Simulation summary

When rubidium azide in R-3m is calculated with SG4, the softest optical mode frequency at q = 0 (negative if unstable) is 104.6 1/cm. When CdSnS2 in C2/m (+2.4% biaxial strain in the (001) plane) is calculated with M06-HF, the calculated direct gap Eg,dir is 4.383 eV. When tetragonal barium tungsten oxide is calculated with PBE0+SOC, the softest optical mode frequency at q = 0 (negative if unstable) is 64.48 1/cm. When NaLiZnO2 in P3m1 is calculated with PBEsol, the ΔHf is -1.60 eV/atom. We ran r²SCAN on Pb2BiNbO6 in P4/mmm and found that its ΔHf is -1.57 eV/atom. We ran r²SCAN on Rh2AgIn in P4/mmm and found that its D(E) averaged from about 0.2 eV below to about 0.2 eV above EF is 0.890 states/eV per atom and its average Fermi velocity is 3.754 10⁵ m/s. We ran PBEsol on SrTe in P63/mmc (at 3 GPa) and found that its volume per atom is 34.1 A^3/atom. We ran PBEsol on Cd6Te5Se in Cm (biaxial ε∥ = +0.75%, (010) plane) and found that its softest optical mode frequency at q = 0 (negative if unstable) is 26.09 1/cm. When Ba3Fe2PbS9 in P-3m1 is calculated with PBEsol, the D(E) averaged from about 0.4 eV below to about 0.4 eV above EF is 0.684 states/eV per atom, the spin polarization near the Fermi level is -34.41 %, the single-crystal elastic constant C11 is 78.01 GPa, the single-crystal elastic constant C12 is 48.09 GPa, the single-crystal elastic constant C13 is 34.21 GPa and the single-crystal elastic constant C33 is 31.37 GPa. When TiSe2Cl2 in P-1 is calculated with PET-OMAD-S+D3(BJ) (machine-learned potential), the ΔHf is -1.14 eV/atom. We ran PBEsol+SOC on HfAgCu in I4mm and found that its D(E) averaged from about 0.2 eV below to about 0.2 eV above EF is 0.576 states/eV per atom. When HgBe4Se2Te3 in R3m is calculated with r²SCAN (remark: without LO-TO splitting), the ω_max(Γ) is 523 1/cm.